1. GeBi₂Te₄, 2D form, +1% in-plane biaxial strain: PBE elastic strain energy 1.207 meV atom⁻¹, avg. in-plane σ2D (tension > 0) 0.910 N/m
2. cubic perovskite CsHgF₃ (No. 221), +2.4% biaxial strain parallel to (001), zero out-of-plane strain: PET-OMat-S (machine-learned potential) elastic strain energy 7.580 meV atom⁻¹, average of the two in-plane principal stresses (tension taken as positive) 2.316 GPa
3. MgPb₂Se₂Te (No. 44), +1.5% biaxial strain parallel to (010), zero out-of-plane strain: MACE-MPA-0 (machine-learned potential) elastic strain energy 4.601 meV atom⁻¹, average of the two in-plane principal stresses (tension taken as positive) 1.614 GPa
4. BaSrTi₂O₆ (BST50) (No. 160), (0001) biaxial strain, ε = +1%: rigid-ion Morse (force field) (remark: doubtful) elastic strain energy 2.872 meV atom⁻¹, average of the two in-plane principal stresses (tension taken as positive) 3.619 GPa
5. NiAlF₅ (No. 12), (001) biaxial strain, ε = +1.6%: CHGNet 0.3.0 (machine-learned potential) elastic strain energy 4.026 meV atom⁻¹, average of the two in-plane principal stresses (tension taken as positive) 3.233 GPa
6. In₃GaP₄ (No. 115), (001) biaxial strain, ε = -1.6%: MACE-MPA-0+D3(BJ) (machine-learned potential) elastic strain energy 3.784 meV atom⁻¹, average of the two in-plane principal stresses (tension taken as positive) -1.593 GPa
7. tetragonal tin monoxide, +1.6% uniaxial strain parallel to [001]: PBE+D3(BJ) elastic strain energy 0.263 meV atom⁻¹, applied uniaxial stress (σ > 0 for tension) 0.584 GPa
8. GeSi4C4Sn (R3m), +1.6% biaxial strain in the (0001) plane: SevenNet-0 (machine-learned potential) elastic strain energy 6.087 meV atom⁻¹, average of the two in-plane principal stresses (tension taken as positive) 4.586 GPa
9. Na₂PdC₂ (No. 164), (0001) biaxial strain, ε = -1%: PBE elastic strain energy 1.264 meV atom⁻¹, average of the two in-plane principal stresses (tension taken as positive) -0.673 GPa
10. calomel (mercurous chloride), +2% biaxial strain parallel to (100), zero out-of-plane strain: r2SCAN+D3(BJ) elastic strain energy 4.093 meV atom⁻¹, average of the two in-plane principal stresses (tension taken as positive) 1.302 GPa
11. fcc iridium, (111) biaxial strain, ε = +0.75%: SevenNet-0 (machine-learned potential) elastic strain energy 1.838 meV atom⁻¹, average of the two in-plane principal stresses (tension taken as positive) 2.641 GPa
12. BaSrHfSnO₆ (No. 47), -0.8% uniaxial strain parallel to [010]: PBE elastic strain energy 0.641 meV atom⁻¹, applied uniaxial stress (σ > 0 for tension) -1.828 GPa